First-principles data

crystal  system  method  Sm effective coordination number  mean bond length around Sm [Å]  Hf effective coordination number  mean bond length around Hf [Å]  Zr effective coordination number  mean bond length around Zr [Å]
Hf₀.₅Zr₀.₅O₂ with the monoclinic P21/c structure, Sm acceptors on 18.8% of the cation sublattice, O-site vacancies (4.69%) providing charge compensation  zero stress, one Hf₁₃Zr₁₃Sm₆O₆₁ special quasirandom structure (SQS)  r2SCAN+rVV10  6.6  2.335  6.5  2.129  6.2  2.124